Computed values

HSE06 on r²SCAN geometries predicts that ZnO (hexagonal, P63mc) with 2.78% Ga occupancy on the Zn site (1.2×10²¹ cm⁻³) (periodic array of neutral dopants, at the undoped r2SCAN lattice, no spin-orbit coupling) (remark: this method missed its lab check) has a computed Δ(EC − EV) of the pristine host with the same density n of jellium-compensated electrons of -0.136 eV, a shift of the absorption edge to higher energy in the dopant-free host with the same number of extra electrons in jellium of 1.223 eV, an optical effective mass of the undoped host with the same number of electrons added in a jellium background of 0.437 m₀ and an unscreened plasma frequency of the undoped host with the same number of electrons in a jellium background of 1.93 eV.

LAK on r²SCAN geometries gives Ge (Fd-3m) with Ga on 3.12% of the Ge sites (1.4×10²¹ cm⁻³) (periodic array of neutral dopants, at the undoped r2SCAN lattice, no spin-orbit coupling, conduction band edge taken at L) (remark: the same calculation in HSE06 missed its lab check) a computed hole-induced band gap change in the pristine host (jellium model, equal carrier density) of 0.007 eV, an optical bandgap increase of the undoped host with as many holes in a homogeneous neutralizing background of 0.881 eV, a m*_opt (undoped host + jellium, same hole concentration) of 0.329 m₀ and an unscreened plasma frequency ħω_p (undoped host, same hole density, compensating jellium) of 2.39 eV.

DFT (r2SCAN) gives GaN (hexagonal, P63mc) with 2.78% S occupancy on the N site (1.2×10²¹ cm⁻³) (periodic array of neutral dopants, at the undoped r2SCAN lattice, no spin-orbit coupling) (remark: the same calculation in HSE06 missed its lab check) a computed Δ(EC − EV) of the pristine host with the same density n of jellium-compensated electrons of -0.023 eV, a shift of the absorption edge to higher energy in the dopant-free host with the same number of extra electrons in jellium of 1.509 eV, an optical effective mass of the undoped host with the same number of electrons added in a jellium background of 0.462 m₀ and an unscreened plasma frequency of the undoped host with the same number of electrons in a jellium background of 1.91 eV.

LAK on r²SCAN geometries predicts that β-Ga2O3 (C2/m) with Zr on 4.17% of the Ga sites (1.6×10²¹ cm⁻³) (periodic array of neutral dopants, site beside 6 O, at the undoped r2SCAN lattice, site symmetry m, no spin-orbit coupling) (remark: the same calculation in HSE06 missed its lab check) has a computed Δ(EC − EV) of the pristine host with the same density n of jellium-compensated electrons of -0.009 eV, a shift of the absorption edge to higher energy in the dopant-free host with the same number of extra electrons in jellium of 1.345 eV, an optical effective mass of the undoped host with the same number of electrons added in a jellium background of 0.482 m₀ and an unscreened plasma frequency of the undoped host with the same number of electrons in a jellium background of 2.13 eV.

LAK on r²SCAN+rVV10 geometries gives 2H-MoS2 (P63/mmc) with Ta on 4.17% of the Mo sites (7.7×10²⁰ cm⁻³) (bulk layered crystal, periodic array of neutral dopants, at the undoped r2SCAN+rVV10 lattice, no spin-orbit coupling) (remark: the same calculation in HSE06 missed its lab check) a computed hole-induced band gap change in the pristine host (jellium model, equal carrier density) of 0.005 eV, a m*_opt (undoped host + jellium, same hole concentration) of 0.855 m₀ and an unscreened plasma frequency ħω_p (undoped host, same hole density, compensating jellium) of 1.11 eV.

DFT (r2SCAN) predicts that 3C-SiC (space group F-43m) with 1.56% of the C atoms replaced by N (7.6×10²⁰ cm⁻³) (periodic array of neutral dopants, at the undoped r2SCAN lattice, no spin-orbit coupling) (remark: the same calculation in HSE06 missed its lab check) has a computed Δ(EC − EV) of the pristine host with the same density n of jellium-compensated electrons of -0.006 eV, an optical effective mass of the undoped host with the same number of electrons added in a jellium background of 0.343 m₀ and an unscreened plasma frequency of the undoped host with the same number of electrons in a jellium background of 1.74 eV.

LAK on r²SCAN+rVV10 geometries predicts that WSe2 (2H polytype, P63/mmc) containing 5.0×10²⁰ Ta atoms per cm³ on 3.12% of its W lattice sites (bulk layered crystal, periodic array of neutral dopants, at the undoped r2SCAN+rVV10 lattice, no spin-orbit coupling) (remark: the same calculation in HSE06 missed its lab check) has a computed hole-induced band gap change in the pristine host (jellium model, equal carrier density) of 0.001 eV.

HSE06 on r²SCAN+rVV10 geometries gives hexagonal MoSe2 (2H, P63/mmc) with 12.5% Ta occupancy of the Mo site (2.0×10²¹ Ta atoms/cm³) (bulk layered crystal, periodic array of neutral dopants, at the undoped r2SCAN+rVV10 lattice, no spin-orbit coupling) (remark: this method missed its lab check) a computed hole-induced band gap change in the pristine host (jellium model, equal carrier density) of -0.051 eV.

TASK on r²SCAN geometries gives Lu-doped InGaZnO4 (R3m, 6.25% of Zn sites, 7.7×10²⁰ cm⁻³) (crystal with Ga and Zn in separate layers, periodic array of neutral dopants, at the undoped r2SCAN lattice, no spin-orbit coupling) (remark: the same calculation in HSE06 missed its lab check) a computed Δ(EC − EV) of the pristine host with the same density n of jellium-compensated electrons of -0.023 eV, a shift of the absorption edge to higher energy in the dopant-free host with the same number of extra electrons in jellium of 0.906 eV, an optical effective mass of the undoped host with the same number of electrons added in a jellium background of 0.399 m₀ and an unscreened plasma frequency of the undoped host with the same number of electrons in a jellium background of 1.63 eV.

TASK on r²SCAN+rVV10 geometries predicts that hexagonal WSe2 (2H, P63/mmc) with 12.5% Ta occupancy of the W site (2.0×10²¹ Ta atoms/cm³) (bulk layered crystal, periodic array of neutral dopants, at the undoped r2SCAN+rVV10 lattice, no spin-orbit coupling) (remark: the same calculation in HSE06 missed its lab check) has a computed hole-induced band gap change in the pristine host (jellium model, equal carrier density) of 0.008 eV.

LAK on r²SCAN geometries predicts that β-Ga2O3 (C2/m) with substitutional Hf_Ga at a concentration of 1.6×10²¹ cm⁻³ (4.17% of Ga sites) (periodic array of neutral dopants, site beside 6 O, at the undoped r2SCAN lattice, site symmetry m, no spin-orbit coupling) (remark: the same calculation in HSE06 missed its lab check) has a computed Δ(EC − EV) of the pristine host with the same density n of jellium-compensated electrons of -0.009 eV, a shift of the absorption edge to higher energy in the dopant-free host with the same number of extra electrons in jellium of 1.345 eV, an optical effective mass of the undoped host with the same number of electrons added in a jellium background of 0.482 m₀ and an unscreened plasma frequency of the undoped host with the same number of electrons in a jellium background of 2.13 eV.

HSE06 on r²SCAN geometries gives bulk SnO2 (P42/mnm) in which F substitutes for 2.08 mol% of the O (dopant density 1.1×10²¹ cm⁻³) (periodic array of neutral dopants, at the undoped r2SCAN lattice, no spin-orbit coupling) (remark: this method missed its lab check) a computed Δ(EC − EV) of the pristine host with the same density n of jellium-compensated electrons of -0.113 eV, a shift of the absorption edge to higher energy in the dopant-free host with the same number of extra electrons in jellium of 1.437 eV, an optical effective mass of the undoped host with the same number of electrons added in a jellium background of 0.377 m₀ and an unscreened plasma frequency of the undoped host with the same number of electrons in a jellium background of 2.05 eV.

DFT (r2SCAN) gives SiC (polytype 4H, P63mc) with 7.6×10²⁰ cm⁻³ of As impurities at 1.56% occupancy of the C sublattice (periodic array of neutral dopants, site beside 4 Si (hexagonal), at the undoped r2SCAN lattice, site symmetry 3m, no spin-orbit coupling) (remark: the same calculation in HSE06 missed its lab check; another form is close in energy, and other methods may prefer it) a computed Δ(EC − EV) of the pristine host with the same density n of jellium-compensated electrons of -0.006 eV, an optical effective mass of the undoped host with the same number of electrons added in a jellium background of 0.420 m₀ and an unscreened plasma frequency of the undoped host with the same number of electrons in a jellium background of 1.58 eV.

DFT (r2SCAN) gives P-4m2 Si3Ge with 2.5×10²⁰ Bi atoms/cm³ occupying 0.694% of the Si positions (ordered alloy, periodic array of neutral dopants, site beside 2 Si and 2 Ge, at the undoped r2SCAN lattice, site symmetry mm2, no spin-orbit coupling) (remark: the same calculation in HSE06 missed its lab check; another form is close in energy, and other methods may prefer it) a computed Δ(EC − EV) of the pristine host with the same density n of jellium-compensated electrons of 0.000 eV.

DFT (r2SCAN) predicts that GaN (hexagonal, P63mc) with 2.78% Mg occupancy on the Ga site (1.2×10²¹ cm⁻³) (periodic array of neutral dopants, at the undoped r2SCAN lattice, no spin-orbit coupling) (remark: the same calculation in HSE06 missed its lab check) has a computed hole-induced band gap change in the pristine host (jellium model, equal carrier density) of 0.029 eV, an optical bandgap increase of the undoped host with as many holes in a homogeneous neutralizing background of 0.312 eV, a m*_opt (undoped host + jellium, same hole concentration) of 1.46 m₀ and an unscreened plasma frequency ħω_p (undoped host, same hole density, compensating jellium) of 1.07 eV.

DFT (r2SCAN) predicts that β-Ga2O3 (C2/m) containing Zr_Ga defects at 6.3×10²⁰ cm⁻³ (1.67% of all Ga sites) (periodic array of neutral dopants, site beside 6 O, at the undoped r2SCAN lattice, no spin-orbit coupling) (remark: the same calculation in HSE06 missed its lab check) has a computed Δ(EC − EV) of the pristine host with the same density n of jellium-compensated electrons of -0.008 eV, a shift of the absorption edge to higher energy in the dopant-free host with the same number of extra electrons in jellium of 0.840 eV, an optical effective mass of the undoped host with the same number of electrons added in a jellium background of 0.389 m₀ and an unscreened plasma frequency of the undoped host with the same number of electrons in a jellium background of 1.50 eV.